[r2SCAN] LaSi2 [#191], (11-22) surface plane: surface energy = 0.75 J/m2
[r2SCAN+U] HgCr2O7 [#4], (001) surface plane, on: cation: adsorption energy of H2O on a metal or metalloid ion = -0.59 eV, adsorption energy of NH3 on a metal or metalloid ion = -0.95 eV, adsorption energy of H2O on a metal or metalloid ion less that of NH3 = 0.36 eV
[r2SCAN] Li11Nb4O16 [#8]: calculated band gap = 0.22 eV
[r2SCAN] BaW4Al2B4 [#121]: formation energy = -0.23 eV/atom
[r2SCAN] SrCu2SiO4 [I-42m]: magnetic moment = 0.00 μB/atom
[r2SCAN] K2BeS2 [#72]: density = 2.14 g/cm³, energy above competing phases = -44 meV/atom, cohesive energy = 3.62 eV/atom
[r2SCAN+U] FeNbO4 [#12]: formation energy = -2.47 eV/atom
[r2SCAN] PaAuIn [#216]: shear modulus = 38 GPa, Young's modulus = 102 GPa